HSE predicts that hexagonal Br2 H1 K1 (112̄0) (P6₃/mmc) (12.8 Å thick film) has an E_vac − E_CBM of 1.6 eV.
GGA-PBEsol predicts that the (010) surface of CsSnF3 (Pnma) (6.8 Å film) has an E_vac − E_CBM of 1.8 eV.
SG4 gives tetragonal Cl4 Sr1 Zn1 (001) (I4₁/a) (3.6 Å thick film) an E_vac − E_CBM of 2.7 eV.
r²SCAN+rVV10 predicts that a freestanding sheet of rhombohedral Pt1 S1 Se1 (R3̄m) (1 layer thick) (remark: doubtful) has an E_vac − E_CBM of 4.1 eV.
r²SCAN predicts that a (11-20) film of Ca2SF2 (about 10 Å thick (on the ordered crystal's own axes)) has an E_vac − E_CBM of 1.2 eV.
r²SCAN+D4 gives the (110) surface of LiHTe (Pmc21) (3.7 Å film) an E_vac − E_CBM of 1.8 eV.
HSE gives monoclinic Cu2 S4 Tl2 Zr1 (010) (C2/m) (7.4 Å thick film) an E_vac − E_CBM of 3.3 eV.
MS1 predicts that monoclinic Cd3 Hg2 S2 Te3 (010) (Cm) (8.8 Å thick film) has an E_vac − E_CBM of 4.1 eV.
r²SCAN predicts that tetragonal Pb3 S1 Se4 Sn2 (100) (I4/mmm) (8.5 Å thick film) has an E_vac − E_CBM of 3.5 eV.
GGA-PBEsol gives a slab model of the (010) surface of As1 Mg1 P1 Si1 (~8 Å slab cut parallel to {110} of the tetragonal parent structure, with Bi occupying the outermost As sites) an E_vac − E_CBM of 4.1 eV.
GGA-PBEsol predicts that the (001) surface of Sr5Se4Te (I4/m) (12.6 Å film) has an E_vac − E_CBM of 2.5 eV.
r²SCAN+D3(BJ) gives a freestanding sheet of trigonal Cd1 I2 (P3̄m1) (1 layer thick) an E_vac − E_CBM of 3.7 eV.
vdW-DF predicts that FeGeO₃ clinopyroxene (110) (C2/c) (13.0 Å thick film) has an E_vac − E_CBM of 4.7 eV.
As measured, GaSe (phase not stated) has an electron affinity of 3.35 eV. DFT-LDA gives a freestanding sheet of delta-GaSe (3-layer) an E_vac − E_CBM of 4.1 eV.
GGA-PBEsol predicts that rhombohedral Cd1 Mg1 Te5 Zn3 (112̄0) (R3m) (8.8 Å thick film) has an E_vac − E_CBM of 3.5 eV.
HSE predicts that orthorhombic Be1 Cd1 Se2 (100) (Pna2₁) (10.1 Å thick film) has an E_vac − E_CBM of 3.5 eV.